DFT results

amorphous InGaZnO4 cooled from the melt at 3 K/ps, Ga atom (bonded to 4 O; 2.86 Å from the defect) at interstitial H (charge -1; as a hydroxyl; nearest metals Ga at 2.3 Å, Ga at 2.5 Å, In at 2.7 Å, In at 2.9 Å and Ga at 2.9 Å) by LAK on r²SCAN geometries (remark: such values missed their lab check; a learned potential made the glass; it may ionize in a larger cell; metals trap two of the electrons, and in HSE06 such forms are almost never as stable as charge +1; includes a lasting rearrangement of the glass) → quadrupole interaction constant C_Q of the ⁷¹Ga nucleus 21.7 MHz
the gas-phase dissociative ionization e⁻ + In(O)Me → InMe + O⁺ + 2 e⁻ by CCSD(T)//ωB97X-D3(BJ) (remark: not checked against measurements) → thermodynamic threshold energy at 0 K 16.95 eV
SiMe3(OMe) adsorbed on bare α-Al2O3(0001), molecular adsorbate, areal density 0.73 nm⁻² by rev-vdW-DF2//r²SCAN+rVV10 (remark: not checked against measurements; at best metastable, as a reacted form is lower in r2SCAN+rVV10) → binding energy to the surface (negative if bound) -1.80 eV
zinc-blende GeSi in F-43m, interstitial Li, with the pure elements as reservoirs by r²SCAN with HSE06 band edges (remark: a lower state may be missing; not checked against measurements) → defect formation energy at mid-gap 0.08 eV, favored charge state for the Fermi level at the gap center 1 e